First-principles data

At the r2SCAN meta-GGA level, tetragonal FeNi<sub>9</sub>Ge<sub>2</sub> (P4/mmm, tetragonal) shows a unscreened plasma energy of free electrons of 2.56 eV, a least unscreened plasma energy over polarisations of 2.19 eV, a lowest plasmon of 17.48 eV, a plasmonic quality −ε1/ε2 at 633 nm of 0.51, a sunlight absorbed by an opaque piece of 32 % and a daylight through a 10 nm film of 18 %.
According to r2SCAN meta-GGA, orthorhombic Sr<sub>2</sub>Pt<sub>3</sub>Al<sub>9</sub> (Cmcm, orthorhombic) has a unscreened plasma energy of free electrons of 3.04 eV, a least unscreened plasma energy over polarisations of 2.09 eV, a lowest plasmon of 15.63 eV, a sunlight absorbed by an opaque piece of 50 %, a daylight through a 10 nm film of 15 % and a width of hyperbolic range of 0.00 eV.